Cr on W's site at the 1/2⟨111⟩ 71° mixed dislocation in cubic wolfram (W) in Im$\bar{3}$m, #229 (Burgers vector 1/2⟨111⟩, line along ⟨111⟩, glide plane (110), one defect per 8.2 Å of line) was studied in DFT (PBEsol), where its distance between Cr and its closest neighboring atom at the core equals 2.39 angstrom, its Löwdin atomic charge of Cr at the dislocation core equals 0.30 e, its distance r from the core center, most stable site equals 1.3 angstrom and its excess Voronoi volume of its most stable site in the clean dislocation core equals -3.1 %. Within r2SCAN+rVV10//rev-vdW-DF2, the elementary step CH$_3$(ads) → CH$_2$(ads) + H(ads) on CoAl(110) terminated by both Al and Co, at CH$_3$ precoverage of 7.7 nm⁻² (0.91 nm² cell) (remark: not checked against measurements; the energy of spin polarization is rev-vdW-DF2's; the program warned about an electronic state; the slab's lower magnetic state isn't used) is found to have a reaction energy with each species adsorbed separately of -0.03 eV. Within harmonic transition-state theory on r2SCAN+rVV10//rev-vdW-DF2, the surface reaction Ru(dmbd)(CO)$_3$* -> Ru(CO)$_3$* + dmbd* over the (0001) facet of Ru precovered with 3.8 CO per nm² (1.59 nm² cell, dmbd: 2,3-dimethylbutadiene) (remark: the same calculation in rev-vdW-DF2 missed its lab check on clean surfaces' barriers; a ligand is bound by another atom than usual; an adsorbed state may be short-lived; the barrier may be far too high, as the top wasn't joined to the reactant; no saddle, as the path falls straight to the products; may be too fast, as any rise to the separated fragments isn't counted) is found to have a log₁₀ of the forward rate constant k$_f$ (s⁻¹) at 200 °C of 5.6, a log₁₀ of the forward rate constant k$_f$ (s⁻¹) at 300 °C of 7.0 and a log₁₀ of the forward rate constant k$_f$ (s⁻¹) at 400 °C of 8.0. Pd on Zr's site in amorphous Zr41Si11N48 (mean over sites) was studied in RPBE on r2SCAN geometries (remark: not checked against measurements; a learned potential made the glass; other atoms move most in some hops; some hops don't start from their lowest state; sites were chosen for an easy hop of the host's atom), where its vacancy exchange barrier with a neighboring Zr vacancy equals 0.52 eV.